## rearranged amorphous SiO2 with free OH, then modified by adding 0.7 HF per nm², recoil ejection of SiF(OH) from the surface, kick along the outward normal to the group SiF(OH) as a whole, which has 2 Si-O bonds to the surface and whose Si lies 1.39 Å below the highest atom, 1.45 nm² cell at 0 K
r2SCAN results
remark: a learned potential made the glass
mean Bader charge of the O bonded to it (before the kick): -1.61 e